Computed values

formula	symmetry	observed	functional	formation energy [eV per atom]
tetragonal Ra₂SeF₂	I4/mmm	-	MS-PBEl	-2.99
orthorhombic Cu₄Al	Cmmm	-	GAM	0.25
cubic Li₃AsSe₄	P4̄3m	-	SCAN+rVV10	-0.78
orthorhombic IrBiTe	Pca2₁	-	r²SCAN	-0.28
trigonal SrCaNCl	P3̄m1	-	r²SCAN	-1.73
hexagonal RbNbTe₂	P6̄m2	-	r²SCAN	-0.75
YRu2GeAs	I4mm	-	GGA-PBEsol	-0.74
rhombohedral Nb₂Fe₃Co	R3̄m	-	MACE-MPA-0 (machine-learned potential)	-0.15
tetragonal ZrTiGe	I4/mmm	-	PET-OMat-S (machine-learned potential)	-0.74
Y3LuZr2P6	Amm2	-	r²SCAN+SOC	-1.73
triclinic PI₃	P1̄	PI3 (hexagonal, P63): formation enthalpy -10.9 kcal/mol (298 K)	r²SCAN+D3(BJ)	-0.31
L10 MnNi	-	-	PET-OMat-S (machine-learned potential)	-0.07
orthorhombic IrPtGeSi	Pmn2₁	-	BEEF-vdW	-0.51
BaPtGaSn2	Imm2	-	MACE-MPA-0 (machine-learned potential)	-0.67
tetragonal Ti₂Rh₂BiAs	P4̄m2	-	PET-OMAD-S (machine-learned potential)	-0.68
Al3P2As	I-4m2	-	GGA-PBEsol	-0.52
tetragonal Ru₄Ni₂Al₅Ga	I4/mmm	-	r²SCAN	-0.67
tetragonal Al₂Se₅	I4/m	-	DFT-LDA	-0.58
orthorhombic Ba₂ZnO₃	Immm	-	SevenNet-0 (machine-learned potential)	-1.97
cubic MgScPtAu	F4̄3m	-	GGA-PBEsol	-0.89
trigonal WPt₂SSe₅	P3m1	-	optB88-vdW	-0.32
hexagonal Ti₃AgN₂	P6₃/mmc	-	MACE-MPA-0 (machine-learned potential)	-1.23
tetragonal YScInAl	P4mm	-	SevenNet-0 (machine-learned potential)	-0.48
Na2TiSe3	Imm2	-	GGA-PBEsol	-0.99